crystal	symmetry	theory	formation energy referenced to the F-43m phases of InSnBi and InSnSb [meV atom⁻¹]
In2Sn2BiSb	P-4m2	PBEsol	-1.066